| Crystal | Symmetry | System | Theory | Remark | Result |
|---|---|---|---|---|---|
| Rh5Si3 | Pbam | (010) surface, 10.1 Å film | PBEsol | - | work function φ 4.37 eV |
| Y4CNSe2 | P2/m | neutral Y interstitial, 32-atom cell | PBEsol | - | near-Fermi-level density of states (DOS, window half-width ≈ 0.4 eV) 0.303 states/eV per atom |
| (100) CaCu2GeSe4 surface | I-42m, #121 | film thickness 6.1 Å | LDA | - | conduction band minimum below the vacuum level 3.76 eV |
| CsLiTlBi | R3m | (11-20) surface, 4.9 Å film | r2SCAN | - | surface energy σ 0.28 J/m^2 |
| Pd3Ag8 | C2/m, #12 | - | LDA | - | near-Fermi-level density of states (DOS, window half-width ≈ 0.4 eV) 0.274 states/eV per atom |
| CaInGe | P63/mmc, #194 | Ta incorporated on the Ca sublattice (Ta_Ca) (next to 6 Ge), 1 of 12 replaced | OFR2 | doubtful: it includes the strain energy of another functional's geometry | substitution energy 3.56 eV |
| rocksalt ZrC | Fm-3m, #225 | Mn incorporated on the Zr sublattice (Mn_Zr), 1 of 16 replaced | HSE06 | - | near-Fermi-level density of states (DOS, window half-width ≈ 0.4 eV) 0.105 states/eV per atom; DOS spin polarization near E_F 2.54 %; total spin magnetic moment of the cell 2.825 Bohr magnetons; largest atomic spin magnetic moment 3.478 Bohr magnetons |
| Ga5Al3Te3Se5 | P3m1 | Fe substituting for Ga (site 4 of 5), 1 in 15 | rVV10 | doubtful: the moment doesn't fit the electron count, so bands are partly filled on this k-mesh | total spin magnetic moment of the cell 4.123 Bohr magnetons; largest atomic spin magnetic moment 3.239 Bohr magnetons |
| CsIO3 | Pmn21, #31 | - | G0W0+BSE | - | binding energy E_bind of the lowest momentum-direct exciton 0.837 eV; lowest bright exciton energy 4.604 eV; BSE refractive index at 589 nm 1.836 |
| Y6As2PTe3 | P-1, #2 | neutral P-on-As antisite (P_As), 36-atom simulation cell | r²SCAN+D3(BJ) | - | near-Fermi-level density of states (DOS, window half-width ≈ 0.4 eV) 0.337 states/eV per atom |
| GaGe2Sb | I-42d, #122 | neutral Ga-on-Sb antisite (Ga_Sb), 32-atom cell, μ_i = μ_i(pure element) | SevenNet-0 (machine-learned potential) | - | formation enthalpy -0.13 eV |
| In6NP5 | Pmm2, #25 | neutral N self-interstitial (N_i), 24-atom simulation cell | PBEsol | doubtful: the moment doesn't fit the electron count, so bands are partly filled on this k-mesh | total spin magnetic moment of the cell 1.111 Bohr magnetons; largest atomic spin magnetic moment 0.220 Bohr magnetons |